formula, system, functional, remark, result
the reaction cyclo[CH(CH3)CH2CH2CH2CH2]* → cyclo[C(CH3)CH2CH2CH2CH2]* + H* on Rh(100), -, r2SCAN+rVV10//rev-vdW-DF2, the same calculation in rev-vdW-DF2 missed its lab check, activation barrier relative to the adsorbed reactant 0.55 eV; ETS relative to the gas-phase reactant -0.43 eV
elementary step CH₃OH(ad) → CH₂OH(ad) + H(ad) on acac-modified Ir(111) (ligand density 1.9 nm⁻²), "1.61 nm² cell, acac: acetylacetonate", rev-vdW-DF2, this method missed its lab check on clean surfaces' barriers, activation barrier relative to the adsorbed reactant 0.67 eV; reverse activation barrier from the separately adsorbed products 0.81 eV
Ru(CH₂CHCHCH₂)(CO)₃(ads) → Ru(CH₂CHCHCH)(CO)₃(ads) + H(ads) on Ru(0001) at a CH₂CHCHCH₂ precoverage of 1.9 nm⁻², 1.59 nm² cell, optB88-vdW//rev-vdW-DF2, the same calculation in rev-vdW-DF2 missed its lab check on clean surfaces' barriers; a ligand is bound by another atom than usual, activation barrier relative to the adsorbed reactant 0.35 eV
surface reaction Mo(C₆H₆)(CO)₃* → Mo(cyclo[CCHCHCHCHCH])(CO)₃* + H* on Mo(110) with a preadsorbed NH coverage of 9.1 per nm², 1.75 nm² cell, RPBE//rev-vdW-DF2, "the layer rearranges into a lower form than its reference; the barrier may be too high, as the path starts above the reactants' lowest state; counts from the reactant's rearranged layer; the top may be too high, as its layer is in a higher form than the reactant's", activation barrier relative to the adsorbed reactant 1.63 eV